At the r2SCANh level, Li2HgS2 (space group I4/mmm, no. 139) (remark: the crystal is unstable) shows a hydrolysis energy (forming H2S) of -0.08 eV per H₂O.
According to r2SCANh, LiIrS2 (space group P-3m1) has a hydrolysis energy (forming H2S) of 0.03 eV per H₂O.